compound & space group & case & functional & remark & result & measured \\
\hline
Hf$_{2}$CoAuSn$_{2}$ & R3m & neutral vacancy on the Hf sublattice (4-fold site), relative to the pure elements, supercell of 24 atoms & MACE-MPA-0+D3(BJ) (machine-learned potential) & - & defect formation enthalpy ΔH$_{f}$ 2.65 eV & - \\
Au$_{2}$Cu$_{2}$InSn$_{3}$ & P3m1 & - & PBEsol & doubtful: the cell and its end members may not have kept one structure & E$_{mix}$ (ref. AuCuSn$_{2}$ and AuCuIn$_{2}$, both P$\bar{3}$m1) -9.524 meV/atom & - \\
Mg$_{2}$SnS$_{3}$(10$\bar{1}$0) surface & P$\bar{3}$m1 & film thickness 16.4 Å & r2SCAN & - & average nearest-neighbour interatomic distance 2.531 Å; film thickness measured between the outermost atomic centers 15.70 Å; minimum interatomic distance 2.310 Å & - \\
CdI2-type MgBr$_{2}$ & - & freestanding sheet, 2L & HSE06@PBE & - & computed band gap 5.87 eV & bulk MgBr2 (P-3m1): band gap = 8.2 eV \\
InS & P6$_{3}$/mmc & Si dopant on an In site, 1 out of 16 & PBE+D3(BJ) & - & computed maximum bandgap in the neighbourhood of the Fermi energy 0.592 eV; computed energy gap between occupied and unoccupied states 0.000 eV & undoped InS (orthorhombic, Pnnm): band gap = 2.07 eV (4.2 K) \\
TaNbO$_{5}$ & Pm & - & PBE & - & computed maximum bandgap in the neighbourhood of the Fermi energy 1.747 eV; computed energy gap between occupied and unoccupied states 1.747 eV & - \\
TaNbWP$_{3}$ & Amm2 & - & PBEsol & - & average volume per atom 15.1 Å³/atom & - \\
SnGeSb$_{4}$Te$_{8}$ & C2/m & - & rev-vdW-DF2 & - & average volume per atom 31.9 Å³/atom & - \\
VMoC & I$\bar{4}$m2 & W dopant on a Mo site, 25% W-doped & r2SCAN & - & electronic density of states near the Fermi level (within about 0.4 eV) 0.702 states/eV per atom & - \\
TiPtSi$_{2}$(100) surface & Pmn2$_{1}$ & film thickness 3.6 Å & PBE & doubtful: the gap is so narrow that the bands may be crossed or inverted & computed smallest valence-to-conduction band gap at the same k-point 0.083 eV & - \\
HfZr2N3 & P-3m1 & (10-10) surface, 11.1 Å film & LDA & doubtful: it includes the strain energy of another functional's geometry & E$_{surf}$ 3.13 J m-2 & - \\
Ru & - & film, in (111) orientation,, ~11 Å thick, outermost Ru replaced by Cu & PBEsol & - & average nearest-neighbour interatomic distance 2.622 Å; out-of-plane distance between the outermost atoms 8.495 Å; nearest-neighbor distance between a substituted site and the rest of the film 2.623 Å & - \\
Sc$_{2}$InAl$_{2}$N$_{5}$ & R3m & neutral vacancy on the Al sublattice (site 1 of 2), supercell of 40 atoms & r2SCAN & doubtful: the moment doesn't fit the electron count, so bands are partly filled on this k-mesh & net spin magnetisation per cell 2.75 Bohr magnetons; largest local magnetic moment (spin contribution) 0.282 Bohr magnetons & - \\
CuAgTi3TeP6O24 & R3 & - & MACE-MPA-0 (machine-learned potential) & - & formation energy from the elements -2.33 eV/atom & - \\
Fe$_{3}$Co$_{2}$Ni & P$\bar{3}$m1 & - & SevenNet-l3i5 (machine-learned potential) & - & formation energy from the elements -0.06 eV/atom & - \\
B$_{3}$N$_{2}$As(100) surface & C2/m & film thickness 5.4 Å & PBE & - & workfunction 5.12 eV & - \\
Zr$_{3}$CN & R$\bar{3}$ & - & PET-OMat-S (machine-learned potential) & - & average volume per atom 15.0 Å³/atom & - \\
Mg$_{2}$Zn$_{2}$SiGeO$_{8}$ & Imm2 & - & SevenNet-l3i5 (machine-learned potential) & - & average volume per atom 10.3 Å³/atom & - \\
GeSb$_{2}$Te$_{4}$ & - & freestanding sheet & LDA & doubtful & VBM depth below vacuum 5.36 eV & - \\
WMoTe$_{4}$ & Pmma & freestanding sheet, 2L & HSE06@PBE & - & computed band gap 1.38 eV & - \\
RuIr & P4/mmm & - & PBEsol & - & electronic density of states near the Fermi level (within about 0.2 eV) 0.882 states/eV per atom; ⟨v$_{F}$⟩ 6.972 10⁵ m/s & - \\
trigonal Te(10$\bar{1}$1) surface & P3$_{2}$21 & film thickness 8.4 Å & PBE & - & workfunction 4.62 eV & Te (A8, P3121): work function = 4.76 eV (photoelectric) \\
Zr$_{2}$SeTe$_{3}$ & P3m1 & neutral Cu interstitial defect, supercell of 24 atoms & PBE+D3(BJ) & - & electronic density of states near the Fermi level (within about 0.4 eV) 0.343 states/eV per atom & - \\
MnP-type IrSi(001) surface & - & film thickness 12.6 Å & LDA & doubtful: it includes the strain energy of another functional's geometry & E$_{surf}$ 2.80 J m-2 & - \\